formula	space group	functional	result
GaTi4S8	F-43m	r²SCAN	single-crystal elastic constant C11 113 GPa; single-crystal elastic constant C12 48.4 GPa; single-crystal elastic constant C44 43.5 GPa
Sr₃NiAu	C2/m	r²SCAN	saturation magnetization 0.016 T; spin polarisation at the Fermi level 12 %
TiAs₂O₇	C2/c	r²SCAN	single-crystal elastic constant C46 18.6 GPa
PdP₂O₆	Pmna	HSE06	theoretical band gap Eg 3.97 eV